According to HSE06-D3(BJ)//r²SCAN+rVV10, the reaction SiHCl3(g) → SiHCl2* + Cl* (dissociative adsorption) at two top atoms that face each other across a trough (bare Si and bare Si) on otherwise H-covered Si(110) (1.25 nm² cell) (remark: not checked against measurements) has a precursor-state adsorption energy before reaction (negative = bound) of -0.45 eV and an overall reaction energy, from the separated reactants to the product of -2.43 eV.
At the HSE level, the P-Ti pair (P_Si–Ti_Si) in beta-Si₃N₄ (charge -2, spin 1/2, about C1 symmetry, nucleus: N with 1 P at 1.66 Å, 1 Si at 1.69 Å and 1 Ti at 1.94 Å, 1.94 Å from the atom with the most spin) shows a principal component of A(¹⁴N) with the smallest absolute value of -3.99 MHz, a nitrogen-14 hyperfine interaction tensor eigenvalue with the middle absolute value of -4.54 MHz, a largest-magnitude principal value of the ¹⁴N hyperfine tensor of -6.15 MHz and a core contribution to A_iso(¹⁴N) of 0.58 MHz.
At the LAK on r²SCAN geometries level, an H atom (of a hydroxyl; nearest O at 0.987 and 1.71 Å; its O has Zn at 1.99 Å (which has 4 O), In at 2.15 Å (5 O), Zn at 2.32 Å (5 O)) at interstitial H (charge +1; as a hydroxyl; nearest metals Zn at 2.3 Å, Zn at 2.4 Å, In at 2.7 Å, Zn at 2.9 Å and In at 2.9 Å) in amorphous ternary oxide containing indium and zinc in a mole ratio of 2 to 1 (remark: such values missed their lab check, which had only other elements; a learned potential made the glass) shows a quadrupolar coupling C_Q(²H) of 0.224 MHz and an electric field gradient asymmetry parameter of 0.04.
According to HSE, Sc incorporated on the Pb sublattice (Sc_Pb) in rhombohedral Pb₂ZrTiO₆ (R3m, rhombohedral) (Wyckoff 3a site with 9 O neighbours, mean distance 2.77 Å, chemical potentials set to the elemental phases) (remark: a hybrid suits this metal reservoir poorly; not checked against measurements) has a defect formation energy E^f for a mid-gap Fermi level of -4.85 eV, a most stable charge state with the Fermi level at midgap of 1 e and a charge-state +1 formation energy (E_F at the VB maximum) of -6.81 eV.
According to HSE06 on r²SCAN geometries, an O atom (bonded to 1 Ga and 3 Zn; 3.40 Å from the defect) at an O vacancy holding one H (charge -1; as H on metal; the missing O was bonded to 3 In and 1 Zn; nearest metals In at 2.1 Å, In at 2.1 Å, In at 2.4 Å, Zn at 2.4 Å and Zn at 3.0 Å) in a-InGaZnO₄ (remark: such values missed their lab check; a learned potential made the glass; it may ionize in a larger cell; metals trap two of the electrons, and in HSE06 such forms are almost never as stable as charge +1) has a ¹⁷O NMR quadrupolar coupling parameter C_Q of -2.15 MHz.
According to PBEsol on HSE06 geometries, the Ge-Hf pair (Ge_Al–Hf_Al) in AlN (charge -1, spin 1/2, about Cs symmetry, nucleus: Al with 4 N at 1.86 to 1.90 Å, 3.33 Å from the atom with the most spin, mean of 2 alike) (remark: the sign means little, as η is near 1) has a ²⁷Al quadrupolar coupling constant of 1.84 MHz.
According to HSE, Mg incorporated on the B sublattice (Mg_B) in hexagonal BN (q=0, S=1/2, approx. C1, expt. lattice) has a spin population summed over all B atoms of 0.02 electrons, a spin population summed over all Mg atoms of 0.00 electrons and a spin population summed over all N atoms of 0.97 electrons.
At the DD-PBE0 on HSE06 geometries level, the Hf-La pair (Hf_Al–La_Al) in sapphire (Al₂O₃) (charge 0, spin 1/2, about C3 symmetry, nucleus: Hf with 6 O at 2.06 to 2.11 Å, part of the defect and with the most spin) (remark: hardly checked against measurements for such a metal; the orbital term is left out, and may be large; the isotropic part lacks core polarization) shows an isotropic hyperfine coupling constant of ¹⁷⁷Hf of -0.33 MHz and a ¹⁷⁷Hf dipolar HFC A_dip (A∥ = A_iso + 2A_dip) of 8.65 MHz.
According to r²SCAN with HSE06 band edges, Bi incorporated on the As sublattice (Bi_As) in luzonite-type Ga₃AlAs₄ (alloy with an ordered atomic arrangement) has a sole stable charge state of 0.00 e.
At the r²SCAN level, interstitial H near the interface of SiO2 on relaxed Si0.25Ge0.75(001) (8.6 Å inside Si₀.₂₅Ge₀.₇₅ from interface 1, neighbours 1 Ge + 1 Si (charge +1) and 1 Si (charge -1)) (remark: one site in one model; shallow levels aren't counted) shows an equilibrium trap charge state with the Fermi level at E_v of Si₀.₂₅Ge₀.₇₅ of 1 e and a q (E_F at Si₀.₂₅Ge₀.₇₅ CBM) of -1 e.
According to rev-vdW-DF2, the reaction HI* → H* + I* on Ru(0001) precovered with 1.3 dmbd per nm² (1.59 nm² cell, dmbd: 2,3-dimethylbutadiene) (remark: this method missed its lab check on clean surfaces' barriers; the clean surface's value is doubtful; the clean surface's cell may differ in width) has an E_TS(covered) − E_TS(clean), both relative to the gas phase of 0.21 eV.
According to r²SCAN+rVV10, the reaction Si-O + H2O → Si-OH + H-O of one molecule with one Si-O bond in amorphous TiSi2O6 (at one 1.61 Å bond picked as typical, with the attacked Si bonded to 4 O, and the leaving O to 1 Si and 1 Ti at an angle of 139° to the bond) (remark: not checked against measurements; a learned potential made the glass; other bonds change too; the search is unsure in glasses with a metal; counted from a lower form of the glass) has a ΔE(free molecule + empty glass → pre-reaction complex) of -0.55 eV.